Compound & Space group & Method & Result \\
\hline
GaTiSi & Cmcm, #63 & r2SCAN meta-GGA & shear modulus 90.5 GPa; Young's modulus 219 GPa; Poisson ratio 0.21; density 5.40 g/cm³; hydrostatic bulk modulus 123 GPa; universal anisotropy index 0.44 \\
tau-AlNi20B14 & - & r2SCAN meta-GGA & elastic constant (C11) 429 GPa; elastic constant (C12) 191 GPa; elastic constant (C44) 97.0 GPa \\
Sn2Pt2Sc & P2_1/m, #11 & r2SCAN meta-GGA & electrons per atom (filled shells, Sc 3d) 1.8; band centre from the Fermi level (filled shells, Sc 3d) -2.77 eV; electrons per atom (filled shells, Pt 5d) 9.0; band centre from the Fermi level (filled shells, Pt 5d) -3.86 eV; electrons per atom (filled shells, Sn 5s) 1.4; band centre from the Fermi level (filled shells, Sn 5s) -7.87 eV \\
Nb3GeC2 & P6_3/mmc, #194 & r2SCAN meta-GGA & states at the Fermi level 0.46 per eV per atom \\
BiSn4Pd3Sr2 & P-4m2, #115 & r2SCAN meta-GGA & formation energy -0.6 eV per atom \\
Ru2WTa3 & P4/mmm, #123 & r2SCAN meta-GGA & states at Fermi level with spin-orbit coupling 0.57 per eV per atom; cohesive energy with spin-orbit coupling 7.40 eV/atom \\
Rh3Mg2Sb & Cmmm, #65 & r2SCAN meta-GGA & colour CIELAB (L*) 75; colour CIELAB (a*) -1; colour CIELAB (b*) 2; colour CIELAB (C*) 3 \\
Ni2FeV3P6O24 & P1, #1 & r2SCAN+U & elastic constant (C11) 211 GPa; elastic constant (C12) 110 GPa; elastic constant (C13) 112 GPa; elastic constant (C22) 234 GPa; elastic constant (C23) 116 GPa; elastic constant (C33) 240 GPa \\